Computed values

[r²SCAN+rVV10] Al substituting for Cu at the coincidence interface of Al-terminated θ-CuAl2(001) with two sheets of graphene, 1 antisite per 1.08 nm² of interface, 3:20 coincidence of surface cells, twist angle 15°, in-plane strains of 3.5% and -0.4% in graphene (remark: the same calculation in r2SCAN missed its lab check; an idealized interface, with no sites tried inside the graphene): Rice–Wang change in the work of separation per antisite atom on the CuAl₂ fracture surface (negative if embrittling) = 0.03 eV, change in the work of separation per unit area for an antisite atom on the CuAl₂ fracture surface = 0.00 J m-2
[HSE06 on r²SCAN geometries] a-InGaZnO₄ model prepared by cooling at 270 K/ps, O atom (bonded to 1 In and 2 Ga; 3.10 Å from the defect) at an O vacancy (charge 0; the missing O was bonded to 2 Ga and 1 Zn; nearest metals Zn at 1.6 Å, Ga at 1.8 Å, Ga at 1.8 Å, Zn at 3.2 Å and In at 3.4 Å) (remark: such values missed their lab check; a learned potential made the glass): C_Q(¹⁷O) = 5.94 MHz